1. BiHfLaO₆ (P312, No. 149): PBEsol calculated bandgap energy 1.85 eV
2. GeO₂ (germanium(IV) oxide) (C2/m, No. 12), +1% [001] uniaxial strain, lateral dimensions fixed: PBEsol calculated bandgap energy 3.50 eV; vs measured: unstrained GeO2 (rutile, P42/mnm): band gap = 4.68 eV